- the aqueous cleavage of the Si-H bond of SiH2(NH2)-H (a cluster model of hydrogen-rich nitride or polysilazane) by F⁻, 3 further explicit waters, etchant at 1 mol/L, associative path: LC-ωPBE-D3(BJ)/SMD//B3LYP-D4 (remark: this method missed its lab check) ΔG(INT3, adduct) vs. separated reactants at 25 °C 33.9 kJ mol⁻¹, Gibbs free energy of the fourth transition state (Si-H bond cleavage) relative to the separated reactants at 25 °C 69.8 kJ mol⁻¹, ΔG<sub>INT4</sub> relative to infinitely separated reactants (bond cleaved, new group on the centre), 25 °C 41.1 kJ mol⁻¹, ΔG(TS5) vs. separated reactants (2 H transfers, 25 °C) 49.5 kJ mol⁻¹, Gibbs free energy of the product complex relative to the separated reactants at 25 °C -49.4 kJ mol⁻¹
- the aqueous cleavage of the Si-N bond of Si(NH2)F2-NHSiH3 (a cluster model of silicon nitride) by H2PO4⁻, 3 further explicit waters, etchant at 1 mol/L, associative path: r2SCAN-D4/SMD//B3LYP-D4 (remark: this method missed its lab check) ΔG(INT3, adduct) vs. separated reactants at 25 °C -25.2 kJ mol⁻¹, relative Gibbs energy of TS4 (2 H transfers, 25 °C, separated reactants taken as zero) -29.9 kJ mol⁻¹, Gibbs free energy of the fourth intermediate (adduct) relative to the separated reactants at 25 °C -61.3 kJ mol⁻¹, ΔG of TS5 (Si–N cleavage) vs. separated reactants at 25 °C -33.6 kJ mol⁻¹, Gibbs free energy of the product complex relative to the separated reactants at 25 °C -63.6 kJ mol⁻¹
- cleavage of the Si-N bond in Si(NH<sub>2</sub>)(OH)<sub>2</sub>-N(SiH<sub>3</sub>)<sub>2</sub> (Si3N4 cluster model) by aqueous F⁻ in the presence of NH<sub>4</sub>⁺, explicit solvation by 3 extra waters, 1 molar etchant in preassociated form, associative channel: LC-ωPBE-D3(BJ)/SMD//B3LYP-D4 (remark: this method missed its lab check) ΔG(INT3, adduct) vs. separated reactants at 25 °C 17.6 kJ mol⁻¹, Gibbs free energy of the fourth transition state (Si-N bond cleavage) relative to the separated reactants at 25 °C 38.5 kJ mol⁻¹, Gibbs free energy of the product complex relative to the separated reactants at 25 °C -31.9 kJ mol⁻¹
- aqueous OH⁻-mediated cleavage of Si-B in SiF<sub>3</sub>-BH<sub>3</sub>⁻, a cluster mimicking B-doped silicon, 3 additional explicit water molecules, 1 M etchant, associative mechanism: PBE0-D3(BJ)/SMD//B3LYP-D4 (remark: this method missed its lab check; continuum solvation is poor at so high a charge) ΔG(INT3, adduct) vs. separated reactants at 25 °C 12.0 kJ mol⁻¹, Gibbs free energy of the product complex relative to the separated reactants at 25 °C -92.4 kJ mol⁻¹
- hydrolytic cleavage of the silicon–nitrogen bond of the SiCN model compound SiF<sub>3</sub>-N(CH<sub>3</sub>)SiH<sub>3</sub> facilitated by aqueous H<sub>3</sub>PO<sub>4</sub>, 3 additional explicit water molecules, 1 M etchant, associative mechanism: r2SCAN-D4/SMD//B3LYP-D4 (remark: this method missed its lab check) ΔG(INT3, adduct) vs. separated reactants at 25 °C -42.3 kJ mol⁻¹, free energy of the fourth transition state (Si–O bond breaking with hydrogen transfer) with respect to the isolated reactants at 25 °C 4.8 kJ mol⁻¹, Gibbs free energy of the fourth intermediate (adduct) relative to the separated reactants at 25 °C -19.3 kJ mol⁻¹, Gibbs free energy of the product complex relative to the separated reactants at 25 °C -36.6 kJ mol⁻¹
- aqueous cleavage of the Si-N bond of Si(NH<sub>2</sub>)<sub>2</sub>F-N(SiH<sub>3</sub>)<sub>2</sub> (a cluster model of silicon nitride) by the HO<sub>2</sub>⁻ anion with its O-O bond intact, 3 additional explicit water molecules, 1 M etchant, associative mechanism: ωB97M-V/C-PCM//B3LYP-D4 (remark: this method missed its lab check) ΔG(INT3, adduct) vs. separated reactants at 25 °C -31.8 kJ mol⁻¹, Gibbs free energy of the fourth transition state (H transfer) relative to the separated reactants at 25 °C -11.4 kJ mol⁻¹, Gibbs free energy of the fourth intermediate (adduct) relative to the separated reactants at 25 °C -14.4 kJ mol⁻¹, relative Gibbs free energy of TS5 vs. separated reactants (Si–N cleavage with H transfer, 25 °C) 48.9 kJ mol⁻¹, Gibbs free energy of the product complex relative to the separated reactants at 25 °C -28.6 kJ mol⁻¹